a-SiO$_2$ with F at an areal density of 4.1 × 10¹⁴ cm⁻², etch step (*O)SiF3 + HF(g) + HF(g) → *OH + HF(g) + SiF4(g) (HF breaking the last Si-O back bond, with a second HF as the proton's relay; once the site has reacted with 2 HF), initial d(Si-F) = 1.56, 1.57, 1.57 Å and d(Si-O) = 1.60 Å at the reacting Si, 1.60 Å bond broken, cell area 1.45 nm²; r2SCAN+rVV10 (remark: one patch of a glass that a learned potential made; one site of one small amorphous model; the surface is metastable, as it has a lower form); lower bound on the transition state's imaginary frequency 754 cm-1